Q: What does PBEsol give for NiAs-type PtSn [P63/mmc]?
A: The resistivity from phonons at 300 K (in the basal plane) is 6.150 μΩ cm, the resistivity from phonons at 300 K (along c) is 14.09 μΩ cm, the electron-phonon coupling constant λ is 0.350 and the electrons' mean free path at 300 K is 14.25 nm.

Q: What does PET-OMat-S (machine-learned potential) give for LaWO4 [Cmmm] (remark: without LO-TO splitting)?
A: The highest zone-center phonon is 765 cm-1.

Q: What does PET-OMat-S (machine-learned potential) give for Si3C [Pmn21] (-1% biaxial strain in the (100) plane)?
A: The volume is 14.7 Å³/atom.

Task: estimate the BEEF-vdW result for SrPtGe3 [I4mm, tetragonal] (remark: without LO-TO splitting).
Answer: highest zone-center phonon 207 cm-1

Task: estimate the PET-MAD-S 1.6 (machine-learned potential) result for K2HgSnSe4 [I-42m, tetragonal] (+3% (001) biaxial strain, out-of-plane dimension fixed).
Answer: lowest optical phonon at the zone centre (negative if imaginary) 32.76 cm⁻¹

Task: estimate the r2SCAN+SOC result for HfZrSi [Ima2].
Answer: volume 18.9 Å³/atom

Task: estimate the r2SCAN result for LaIn2BiTe4 [P2/m, monoclinic] (under biaxial strain of +1.2% in the (001) plane).
Answer: volume 36.2 Å³/atom

Q: What does MACE-MPA-0 (machine-learned potential) give for W2NiPt [Pmmm, orthorhombic]?
A: The formation energy is -0.07 eV/atom.

Q: What does r2SCANh give for Nb2FePtSn2 [I-42d] (-3% biaxial strain in the (100) plane)?
A: The calculated smallest direct gap is 1.257 eV, the energy relative to the unstrained cell is 34.05 meV/atom and the mean in-plane stress, positive in tension is -9.978 GPa.

Task: estimate the optB88-vdW result for CaCu2SiSe4 [I-42m, tetragonal].
Answer: hole mass (harmonic mean over directions) 0.710 m_e

Q: What does MS-PBEl give for ordered NbW0.5Mo0.5 [F-43m, cubic]?
A: The density of states within about 0.2 eV of the Fermi level is 0.615 states/eV per atom and the mean Fermi velocity is 7.796 10⁵ m/s.

Q: What does PBEsol give for Ag3CuAu2Sn2 [Amm2] (on the lattice of Ag3CuNi2Sn2)?
A: The density of states within about 0.2 eV of the Fermi level is 0.245 states/eV per atom.

Task: estimate the r2SCAN+SOC result for KAlSeTe [I212121] (+3.6% uniaxial strain along [010], other dimensions held).
Answer: energy relative to the unstrained cell 6.787 meV/atom and uniaxial stress, positive in tension 1.775 GPa

Task: estimate the r2SCAN result for Mg2HgO3 [R-3m, rhombohedral].
Answer: density 6.981 g/cm³, mean distance to the nearest neighbour 2.041 Å, lattice constant a 3.108 Å, lattice constant c 25.35 Å and mean distance from the Mg site to its 6 nearest neighbours 2.119 Å

Task: estimate the GAM result for ordered In0.2Ga0.6Al0.2Sb [R3m, rhombohedral] (under biaxial strain of +1% in the (0001) plane).
Answer: lowest optical phonon at the zone centre (negative if imaginary) 30.96 cm⁻¹

Q: What does HSE06 give for MgSn5 [R32, rhombohedral]?
A: The volume is 26.0 Å³/atom.

Q: What does PET-OMAD-S (machine-learned potential) give for ordered GaP0.4As0.4Sb0.2 [Imm2, orthorhombic]?
A: The lowest optical phonon at the zone centre (negative if imaginary) is 54.25 cm⁻¹, the mean lattice thermal conductivity at 300 K is 15.89 W/(m K) and the mean lattice thermal conductivity at 300 K with a single isotope of each element is 16.16 W/(m K).

Task: estimate the LDA result for Sc3Bi2S [Immm].
Answer: density of states within about 0.2 eV of the Fermi level 0.412 states/eV per atom

Q: What does PET-OMat-S+D3(BJ) (machine-learned potential) give for CaMg2NP [P4/mmm]?
A: The bulk modulus is 87 GPa.

Task: estimate the r2SCAN+D3(BJ) result for ordered ReS1.5Te0.5 [Pm, monoclinic].
Answer: density 8.324 g/cm³, mean distance to the nearest neighbour 2.426 Å, lattice constant a 5.914 Å, lattice constant b 3.110 Å, lattice constant c 6.652 Å and β of the conventional cell 103.6 °

Task: estimate the HSE06 result for Ge3Sn [P-4m2].
Answer: density of states within about 0.2 eV of the Fermi level 0.011 states/eV per atom

Q: What does r2SCAN+rVV10 give for RbMgScCl6 [P312, trigonal] (remark: doubtful)?
A: The electron effective mass is 4.97 m_e.

Task: estimate the r2SCAN result for Pt9CdIn2 [P-3m1, trigonal].
Answer: calculated band gap 0.00 eV

Q: What does mTASK give for Ba2AuAs [R3m]?
A: The electron effective mass is 0.60 m_e.